Q: What does DFT-PBEsol give for cubic BeMg₃S₄ (#215)?
A: The conduction-band effective mass is 0.27 mₑ.

Q: What does rev-vdW-DF2 give for LaOBr (P4/nmm) (on the lattice of YOBr)?
A: The conduction-band effective mass is 0.68 mₑ.